DFT results

r²SCAN+rVV10 run on Ra3Ba3Sb2N2 (space group P-6m2, hexagonal) finished: density = 6.63 g/cm³, energy above competing phases = 5 meV/atom, cohesive energy = 3.72 eV/atom
linear response in PBEsol run on LiCuH3 (space group Pm-3m, cubic) finished: electron-phonon coupling λ = 0.77
r²SCAN run on AgLuSe2 (space group P2_12_12_1, orthorhombic) finished: electron effective mass = 0.80 electron masses
HSE run on PtGeSe (space group Pca2_1, orthorhombic) finished: formation energy = -0.67 eV per atom